First-principles data

Formula & Space group & System & Theory & Result \\
\hline
Sn3Y5LaN2 & Imm2 & - & r²SCAN & density of states within about 0.4 eV of the Fermi level 0.162 states/eV per atom; energy of mixing from La6Sn3N2 and Y6Sn3N2 in the I4/mmm structure 34.30 meV/atom \\
delta-AuSn & P63/mmc & Ga substituting for Au, 12.5% Ga & HISS & density of states within about 0.4 eV of the Fermi level 0.318 states/eV per atom \\
Zn3RuCa2 & R-3m & neutral calcium antisite on the ruthenium site, 24-atom supercell & SG4 & density of states within about 0.4 eV of the Fermi level 0.566 states/eV per atom \\
Ga2Fe6B & P31m & neutral iron antisite on the gallium site, 27-atom supercell & HSE & density of states within about 0.4 eV of the Fermi level 0.272 states/eV per atom; spin polarisation near the Fermi level -53.76 %; net spin moment of the cell 51.49 μB; largest spin moment on one atom 3.141 μB \\
BiLa14Mg & P4/mmm & - & rMS-RPBEl & density of states within about 0.4 eV of the Fermi level 1.384 states/eV per atom \\
YNiP & P63/mmc & neutral P-on-Ni antisite, 36-atom cell & N12 & density of states within about 0.4 eV of the Fermi level 0.513 states/eV per atom \\
Rh6HfSi4 & P-6m2 & iridium incorporated on the rhodium sublattice (5-fold site), sublattice concentration 1/18 & rVV10 & density of states within about 0.4 eV of the Fermi level 0.412 states/eV per atom \\
Nb2Ir2In & P4/mbm & - & GGA-PBEsol & density of states within about 0.4 eV of the Fermi level 0.517 states/eV per atom \\
GaNiPdSc & F-43m & neutral nickel antisite on the palladium site, 32-atom supercell & r²SCAN & density of states within about 0.4 eV of the Fermi level 0.580 states/eV per atom \\
GaSiTe4 & I-4 & bromine incorporated on the tellurium sublattice, sublattice concentration 1/20 & GGA-PBEsol & density of states within about 0.4 eV of the Fermi level 0.502 states/eV per atom \\
GaRhMg2 & P63/mmc & - & HSE & density of states within about 0.4 eV of the Fermi level 0.455 states/eV per atom \\
TaZr3Y3N8 & R-3m & neutral tantalum antisite on the zirconium site, 30-atom supercell & r²SCAN & density of states within about 0.4 eV of the Fermi level 0.192 states/eV per atom \\
ZrSc6S8 & Fm-3m & - & BLYP & density of states within about 0.4 eV of the Fermi level 0.561 states/eV per atom \\
TiZr3Hf3N8 & R-3m & neutral zirconium antisite on the hafnium site, 30-atom supercell & r2SCAN+SOC & density of states within about 0.4 eV of the Fermi level 0.234 states/eV per atom \\
hexagonal pentatitanium trisilicide & - & carbon incorporated on the silicon sublattice, 16.7% C doping & r2SCAN+D3(BJ)-ATM & density of states within about 0.4 eV of the Fermi level 0.633 states/eV per atom \\
Al4ZnCu3La2 & P-4m2 & neutral zinc antisite on the copper site (4-fold site), 30-atom supercell & WC & density of states within about 0.4 eV of the Fermi level 0.564 states/eV per atom \\
Ru2Mo5MnC4N4 & P-3m1 & distant dopant pair & BLYP & density of states within about 0.4 eV of the Fermi level 0.593 states/eV per atom \\
ordered Mg0.5Zn0.5Sc & P4mm & neutral zinc vacancy, 32-atom supercell & r²SCAN & density of states within about 0.4 eV of the Fermi level 0.972 states/eV per atom \\
InGa3N2Sb2 & C2 & Sn substituting for Sb, 25% Sn & HSE & density of states within about 0.4 eV of the Fermi level 0.169 states/eV per atom \\
Fe3Ir & R-3m & - & GGA-PBEsol & density of states within about 0.4 eV of the Fermi level 0.871 states/eV per atom; spin polarisation near the Fermi level -2.19 %; largest spin moment on one atom 2.660 μB \\
InTe (indium monotelluride) & Fm-3m & lead incorporated on the indium sublattice, sublattice concentration 1/16 & LDA & density of states within about 0.4 eV of the Fermi level 0.414 states/eV per atom \\
Sr5Si2As & I4/mcm & - & r2SCAN+SOC & density of states within about 0.4 eV of the Fermi level 0.307 states/eV per atom \\
VTa2N3 & P-6m2 & neutral vanadium vacancy, 24-atom supercell & r²SCAN & density of states within about 0.4 eV of the Fermi level 0.312 states/eV per atom; spin polarisation near the Fermi level 42.82 %; net spin moment of the cell 1.609 μB; largest spin moment on one atom 0.634 μB \\
SrCa2Zn2 & C2/m & - & SOGGA & density of states within about 0.4 eV of the Fermi level 0.864 states/eV per atom \\